At the r2SCAN+rVV10 level, an inhibitor layer of benzoic acid (bound by PhCOOH → C7H5O2* + ½ H2) on clean TiN (100) facet (1.78 nm² supercell, coverage of 0.6 molecules/nm²) (remark: its electronic state is in doubt) shows a mean surface-adsorbate O-Ti bond length of 2.11 Å, an average total Bader charge of the largest chemisorbed fragment of a molecule of -0.84 e and an inhibitor-induced change in the dipole moment of the cell, relative to the uninhibited surface, positive if its positive end points away from the surface of -0.20 e Å.